DFT results

formula; space group; case; functional; result
orthorhombic Ti2NbPt6; Immm, No. 71; (110) surface, sites: 1; RPA, on RPBE's structures; adsorption energy of H in the RPA -0.48 eV
orthorhombic Ba5MgSc2Mo2O15; Immm, No. 71; -; hybrid DFT (HSE06); formation energy -2.88 eV per atom
Ni3Se4; Fd-3m; -; DFT (r2SCAN); "shear modulus 36 GPa; Young's modulus 95 GPa"
SiAs2Te4; P42/m; (210) surface; r2SCAN+rVV10; surface energy 0.14 J/m²
monoclinic FeCoGe2; P21, No. 4; (10-2) surface; DFT (r2SCAN); surface energy 1.20 J/m²
monoclinic Cr3SbO6; P2/c, No. 13; -; r2SCAN+U; "shear modulus 82 GPa; Young's modulus 207 GPa"
monoclinic K6Bi2O; C2/c, No. 15; (221) surface; r2SCAN+rVV10; surface energy 0.34 J/m²
rhombohedral Sc2Mg2Zr4Nb2Al9; R-3m, No. 166; -; DFT (r2SCAN); volume 18.5 Å³ per atom